Computed values

rhombohedral CoPd (10-10) surface [R-3m], slab thickness = 6.2 Å / r2SCAN+rVV10 / net spin moment 1.17 Bohr magnetons per atom
triclinic Ti2TaVO8 [P1] / DFT (PBE) / net spin moment 0.17 Bohr magnetons per atom
rhombohedral CdNiSe2 (11-20) surface [R3m], slab thickness = 4.1 Å / r2SCAN meta-GGA / net spin moment 0.26 Bohr magnetons per atom
hexagonal Fe3Sn (0001) surface [P63/mmc], slab thickness = 8.5 Å / DFT (PBEsol) / net spin moment 1.68 Bohr magnetons per atom
orthorhombic Cs3V2CrF12 [Amm2] / r2SCAN meta-GGA / net spin moment 0.39 Bohr magnetons per atom
rhombohedral PdNi (10-10) surface [R-3m], slab thickness = 6.2 Å / DFT (PBE) / net spin moment 0.53 Bohr magnetons per atom
monoclinic IrCo (001) surface [C2/m], slab thickness = 4.3 Å / DFT (PBEsol) / net spin moment 1.19 Bohr magnetons per atom
trigonal MnVBi2 (11-20) surface [P-3m1], slab thickness = 6.3 Å / DFT (PBE) / net spin moment 1.43 Bohr magnetons per atom
monoclinic Ti3Cr2N5 [C2/m] / r2SCAN meta-GGA / net spin moment 0.38 Bohr magnetons per atom
CoCuAl, (100) slab, thickness ≈ 7 Å, In substituted for the outermost Al / DFT (PBE) / net spin moment 0.17 Bohr magnetons per atom
trigonal Ba2MnCoO6 [P-3m1] / LDA+U / net spin moment 0.40 Bohr magnetons per atom
bcc Fe (001) surface, slab thickness = 4.2 Å / DFT (PBEsol) / net spin moment 2.75 Bohr magnetons per atom
orthorhombic SrCaVTaO6 [Pmmm] / DFT (PBE) / net spin moment 0.20 Bohr magnetons per atom
marcasite CrSb2 (001) surface, slab thickness = 7.8 Å / DFT (PBEsol) (remark: not the ground state) / net spin moment 1.06 Bohr magnetons per atom
monoclinic Co2Cu [P2/m] / DFT (PBE) / net spin moment 1.12 Bohr magnetons per atom
orthorhombic CoCu3 (110) surface [Pmmm], slab thickness = 6.1 Å / BLYP / net spin moment 0.36 Bohr magnetons per atom
D019 WCo3 (0001) surface [P63/mmc], slab thickness = 4.0 Å / DFT (PBE) / net spin moment 0.48 Bohr magnetons per atom
L12 MnPt3 [Pm-3m], (111) surface, 8.9 Å film / revPBE / net spin moment 1.10 Bohr magnetons per atom
hübnerite (MnWO4) / HSE06 hybrid DFT / net spin moment 0.83 Bohr magnetons per atom
rhombohedral CrIr3Si4 [R3] / RPBE / net spin moment 0.11 Bohr magnetons per atom
orthorhombic CoNiB (010) surface [Ima2], slab thickness = 9.9 Å / DFT-LDA / net spin moment 0.15 Bohr magnetons per atom
MnP, (001) slab, thickness ≈ 9 Å, As substituted for the outermost P / LDA (VWN) (remark: doubtful: the cells may be in different spin or electronic states, so their differences needn't come from the stated change) / net spin moment 0.50 Bohr magnetons per atom
MnCoF4, (100) film, about 10 Å thick ({110} on the underlying tetragonal axes) / r2SCAN meta-GGA (remark: not the ground state) / net spin moment 1.32 Bohr magnetons per atom
La2MnGa6, (111) slab, ~10 Å thick, indexed on the ordered crystal's axes, outermost Ga replaced by Ge / DFT (PBEsol) / net spin moment 0.33 Bohr magnetons per atom